binary-encounter-Bethe (BEB) theory on Hartree-Fock orbitals with an ωB97M-V threshold predicts that gaseous Al(iPr) (name: isopropylaluminium) (remark: not checked against measurements) has a σ_ion (total, electron impact, 8 eV) of 0.279 Å², a σ_ion (total, electron impact, 10 eV) of 1.12 Å², a σ_ion (total, electron impact, 12 eV) of 1.89 Å², a σ_ion (total, electron impact, 15 eV) of 3.36 Å², a σ_ion (total, electron impact, 20 eV) of 6.12 Å² and a σ_ion (total, electron impact, 30 eV) of 9.68 Å².